When Co8Pt3 [C2/m] is calculated with PBEsol, the electronic density of states near the Fermi level (within about 0.4 eV) is 1.141 states/eV per atom, the spin polarization around the Fermi energy is -54.74 % and the maximum local spin moment is 1.716 Bohr magnetons.
When VMnAl2 [P4/mmm] is calculated with r2SCAN (remark: doubtful), the volume per atom is 14 Å^3/atom.
When FeCo2Se4 [C2/m] is calculated with r2SCAN, the electronic density of states near the Fermi level (within about 0.2 eV) is 0.496 states/eV per atom, the spin polarization around the Fermi energy is -39.64 % and the maximum local spin moment is 3.075 Bohr magnetons.
We ran r2SCAN on WCo4Ga3 [P4/mmm] and found that its formation energy from the elements is -0.1 eV/atom.
When C2H6Ca [P21/c] is calculated with HSE06+D3(BJ) (remark: doubtful), the harmonic average of the effective mass of holes over crystal directions is 1.567 mₑ.
When Mg2RuH6 [Fm-3m] is calculated with HSE06, the calculated energy gap is 4.6 eV.
When Cs2YScSe4 [P-3m1] (+2.4% biaxial strain in the (11-20) plane) is calculated with PET-MAD-S 1.6 (machine-learned potential), the ΔE vs. the undeformed cell is 9.366 meV atom⁻¹ and the average in-plane normal stress (+ tensile, − compressive) is 1.881 GPa.
When 2H-tungsten(IV) telluride [P6_3/mmc] (+1.5% uniaxial strain along [11-20], other dimensions held) is calculated with LDA, the calculated energy gap is 0.8 eV. In experiments on WTe2 (1T'), the band gap is 0.06 eV (monolayer, film, epitaxial, approximate, spin-orbit gap, STS and ARPES).
When CaNi4In2Sn [R-3m] is calculated with BLYP (remark: doubtful: it includes the strain energy of another functional's geometry), the formation energy from the elements is 0.0 eV/atom.
When TiMoN2 [Pmm2] is calculated with HSE06, the calculated energy gap is 0.0 eV.
We ran r2SCAN+D3(BJ) on Hg4Se3S [Cm] and found that its harmonic average of the effective mass of holes over crystal directions is 0.711 mₑ, its optical transition energy (median) is 4.362 eV and its energy difference ΔE with respect to the Pm ordered configuration is 0.326 meV atom⁻¹.
When Ge2S3 [R-3] is calculated with r2SCAN+rVV10 (remark: doubtful: it includes the strain energy of another functional's geometry), the formation energy from the elements is -0.2 eV/atom.
When Cu3BiSe4 [I-42m] is calculated with MVS, the calculated energy gap is 0.0 eV.
When TaPd [P4/nmm] (-1% uniaxial strain along [100]) is calculated with EAM (force field), the volume per atom is 17 Å^3/atom.
When Mg3Cd2Zn3O8 [Cm] is calculated with PBEsol, the volume per atom is 13 Å^3/atom.
When BaNiCu2 [R3m] is calculated with HSE06 (remark: doubtful: it includes the strain energy of another functional's geometry), the formation energy from the elements is 0.0 eV/atom.